LDA run on InAg₂Sb (Pmm2) finished: mean distance from In to its 12 nearest neighbours = 3.098 Å